Q: What does HISS give for a substitutional gold impurity at the hafnium site in monoclinic hafnium(IV) oxide in P2<sub>1</sub>/c (spin magnetic moments of 1 and 0 μB in charge states -2 and -3, respectively) (remark: it has rearranged away from the named sites; the host also self-traps holes; such values missed their lab check)?
A: The vertical emission energy if radiative (hole capture at charge -3) is 1.95 eV and the vertical photoionization energy (hole release from charge -2) is 6.04 eV.